Calculated properties

## AlGaP₂ (space group R3m), p-type transport
HSE06 + SOC results
Seebeck coefficient at 600 K (doping 1e+18 per cm³): 646 μV/K
Seebeck coefficient at 600 K (doping 1e+19 per cm³): 449 μV/K
Seebeck coefficient at 600 K (doping 1e+20 per cm³): 258 μV/K
Seebeck coefficient at 600 K (doping 1e+21 per cm³): 96 μV/K